With optB88-vdW//rev-vdW-DF2, we obtain for Ta(CH3)(NH)Cl/ε-TaN(10-11) (N-terminated surface) (remark: the same calculation in rev-vdW-DF2 missed its lab check; some starts fell apart, so it may be short-lived) a formation energy (against Ta(s), CH4(g), HCl(g), NH3(g) and H2(g)) of -4.09 eV.

With DFT-r2SCAN, we obtain for a Zn atom (neighbours O at 1.85, 1.86 and 1.99 Å; nearest metal Zn at 2.86 Å; 1.99 Å from the defect) at an O vacancy (charge +2; the missing O was bonded to 3 In and 1 Zn; nearest metals Zn at 2.0 Å, In at 2.2 Å, In at 2.6 Å, Zn at 2.8 Å and In at 3.2 Å) in amorphous multicomponent oxide with In, Ga and Zn cations in a mole ratio of 2:1:2 (remark: such values missed their lab check; a learned potential made the glass) a quadrupole coupling C_Q of ⁶⁷Zn of 52.2 MHz and a field-gradient asymmetry η of 0.60.

Calculations on an O atom (bonded to 2 Si at 1.56 to 1.66 Å with an angle of 168°; 2.4 Å from the defect's centre; 3.2 Å into the amorphous SiO2 from the interface at the Ga face (0001) of GaN) at an O vacancy (charge +2; 2.5 Å into the amorphous SiO2 from the interface at the Ga face (0001) of GaN) in a stack of SiO2/GaN stack with interfaces on the polar GaN faces with PBEsol ΔSCF on HSE06 geometries (remark: atoms' shifts narrowly missed their lab check; one small model of the interface; a bond of the stack has broken; this charge may be bound only by the small cell) yield a core-level O 1s binding-energy shift (relative to the same atom without the defect) of 2.18 eV, an initial-state part of the O 1s shift (relative to the same atom without the defect) of 2.29 eV and a final-state (screening) part of the O 1s shift (relative to the same atom without the defect) of -0.11 eV.

With HSE06 on r²SCAN+rVV10 geometries, we obtain for a bilayer of GaSe-type In2SSe (S-In-In-Se from the bottom) in AbbA CbbC stacking (anion positions in capital letters, lowest atomic plane first) (remark: not checked against measurements) a theoretical band gap of 2.02 eV.

Calculations on an additional sodium atom in the amorphous Ni60Nb40 matrix (relaxed from the largest voids, site-averaged) with DFT-r2SCAN (remark: a learned potential made the glass) yield a Bader charge of Na (at the easiest hop's saddle) of 0.71 e, a Bader volume of Na (at the easiest hop's saddle) of 6.6 Å³, a magnetic moment of Na (at the easiest hop's saddle) of 0 μB and a distance from Na to its nearest atom (at the easiest hop's saddle) of 2.30 Å.

Calculations on *N2H4 → *NH2NH + *H on CO*-precovered Ir(111), 7.8 CO* nm⁻² (surface cell area 1.03 nm²) with optB88-vdW//rev-vdW-DF2 (remark: not checked against measurements; the layer rearranges into a higher form than its reference, and a lower one may exist) yield a reaction energy (each species adsorbed separately) of -0.06 eV.

With HSE06 on r²SCAN geometries, we obtain for a Ga atom (bonded to 4 O; to 5 O without the defect; 2.30 Å from the defect) at an O vacancy with one H 4.3 Å away (charge +1; as H on metal; the missing O was bonded to 1 In and 2 Ga; the metals nearest to the vacant site are Ga at 1.9 Å, In at 2.0 Å, Ga at 2.3 Å, In at 2.9 Å and Ga at 3.5 Å) in amorphous In-Ga oxide (In:Ga = 1:2) (remark: such values missed their lab check; a learned potential made the glass) a quadrupole coupling C_Q of ⁷¹Ga of 30.5 MHz.

With harmonic transition-state theory on RPBE//rev-vdW-DF2, we obtain for the reaction Rh(EtCp)* → Rh* + (EtCp)* on Rh(211) (remark: an adsorbate's ring lies on the surface, and has nearly left its metal; an earlier saddle may be higher) a log10 of the forward rate constant in s⁻¹ (200 °C) of 5.7, a log10 of the forward rate constant in s⁻¹ (300 °C) of 6.9 and a log10 of the forward rate constant in s⁻¹ (400 °C) of 7.8.